First-principles data

Sc2Mg2Ag (I4/mmm)
functional: isotropic Eliashberg theory in r²SCAN
isotropic Eliashberg Tc: 0.1 K

orthorhombic ScTi4N5 (Immm)
functional: isotropic Eliashberg theory in PBEsol
isotropic Eliashberg Tc: 5.7 K

rocksalt hafnium(III) nitride
functional: isotropic Eliashberg theory in PBEsol
isotropic Eliashberg Tc: 7.2 K
experiment: superconducting temperature = 8.8 K (B1 (NaCl))

orthorhombic Ti5ON4 (Immm)
functional: isotropic Eliashberg theory in PBEsol
isotropic Eliashberg Tc: 19.6 K

orthorhombic Zr3Ni4As4 (Immm), spin-orbit: if heavy
functional: isotropic Eliashberg theory in r²SCAN
isotropic Eliashberg Tc: 0.0 K

CaMg4Cd2 (P42/mnm)
functional: isotropic Eliashberg theory in r²SCAN
isotropic Eliashberg Tc: 0.3 K

trigonal Ti6O (P-31c)
functional: isotropic Eliashberg theory in r²SCAN
isotropic Eliashberg Tc: 0.9 K